{"compound": "Sn-substituted AlAs (F-43m, 1.56% Sn occupancy on the Al site, 3.4×10²⁰ cm⁻³)", "system": "periodically repeated neutral dopants, lattice constants fixed at the undoped r2SCAN values, no SOC", "method": "TASK on r2SCAN geometries", "remark": "the same calculation in HSE06 missed its lab check; dopant states pin the Fermi level, so the carrier count is an estimate", "optical effective mass (undoped host with as many electrons in rigid bands) [m_e]": 0.323, "unscreened plasma energy (undoped host with as many electrons in rigid bands) [eV]": 0.566}
{"compound": "2H polytype of WSe2 (P63/mmc) with antimony replacing 6.25% of the selenium (2.0×10²¹ dopant atoms per cm³)", "system": "bulk layered material, ordered neutral dopants, lattice constants fixed at pristine r2SCAN+rVV10 values, SOC neglected", "method": "TASK on r2SCAN+rVV10 geometries", "remark": "the same calculation in HSE06 missed its lab check", "optical effective mass (undoped host with as many holes in rigid bands) [m_e]": 0.867, "unscreened plasma energy (undoped host with as many holes in rigid bands) [eV]": 1.79}
{"compound": "Si3Ge in the P-4m2 structure with 3.12% substitution of Ge by Bi (3.8×10²⁰ cm⁻³)", "system": "ordered alloy supercell, periodic charge-neutral doping, pristine r2SCAN lattice constants, SOC not included", "method": "TASK on r2SCAN geometries", "remark": "the same calculation in HSE06 missed its lab check; the sampled k-points may miss some valleys", "optical effective mass (undoped host with as many electrons in jellium) [m_e]": 0.431, "unscreened plasma energy (undoped host with as many electrons in jellium) [eV]": 1.10}
{"compound": "InAlP2:S (space group P-4m2) with S substituting 3.12% of P, [S_P] = 6.8×10²⁰ cm⁻³", "system": "ordered alloy supercell, periodic charge-neutral doping, pristine r2SCAN lattice constants, SOC not included", "method": "DFT (r2SCAN)", "remark": "the same calculation in HSE06 missed its lab check; the sampled k-points may miss some valleys", "optical effective mass (undoped host with as many electrons in jellium) [m_e]": 0.427, "unscreened plasma energy (undoped host with as many electrons in jellium) [eV]": 1.48}
{"compound": "GaAlAs2:S (P-4m2, 6.25% of As sites, [S] = 1.4×10²¹ cm⁻³)", "system": "ordered alloy supercell, periodic charge-neutral doping, pristine r2SCAN lattice constants, SOC not included", "method": "TASK on r2SCAN geometries", "remark": "the same calculation in HSE06 missed its lab check", "optical effective mass (undoped host with as many electrons in rigid bands) [m_e]": 0.382, "unscreened plasma energy (undoped host with as many electrons in rigid bands) [eV]": 2.22}
{"compound": "SrTiO3 in the cubic Pm-3m structure with 12.5% of the Sr atoms replaced by La (2.1×10²¹ cm⁻³)", "system": "periodically repeated neutral dopants, lattice constants fixed at the undoped r2SCAN values, no SOC", "method": "HSE06 on r2SCAN geometries", "remark": "this method missed its lab check; forms that distort the whole host were lower", "optical effective mass (undoped host with as many electrons in rigid bands) [m_e]": 0.729, "unscreened plasma energy (undoped host with as many electrons in rigid bands) [eV]": 1.99}
{"compound": "BAs (F-43m) with Ge on 6.25% of the B sites (2.3×10²¹ cm⁻³)", "system": "periodic array of neutral dopants, at the undoped r2SCAN lattice, no spin-orbit coupling", "method": "HSE06 on r2SCAN geometries", "remark": "this method missed its lab check", "optical effective mass (undoped host with as many electrons in rigid bands) [m_e]": 0.392, "unscreened plasma energy (undoped host with as many electrons in rigid bands) [eV]": 2.83}
{"compound": "BN in the cubic F-43m structure with 1.56% of the B atoms replaced by Be (1.3×10²¹ cm⁻³)", "system": "periodically repeated neutral dopants, lattice constants fixed at the undoped r2SCAN values, no SOC", "method": "HSE06 on r2SCAN geometries", "remark": "this method missed its lab check", "optical effective mass (undoped host with as many holes in rigid bands) [m_e]": 0.685, "unscreened plasma energy (undoped host with as many holes in rigid bands) [eV]": 1.64}
{"compound": "AlAs (F-43m) with Mg on 6.25% of the Al sites (1.4×10²¹ cm⁻³)", "system": "periodic array of neutral dopants, at the undoped r2SCAN lattice, no spin-orbit coupling", "method": "HSE06 on r2SCAN geometries", "remark": "this method missed its lab check", "optical effective mass (undoped host with as many holes in rigid bands) [m_e]": 0.554, "unscreened plasma energy (undoped host with as many holes in rigid bands) [eV]": 1.84}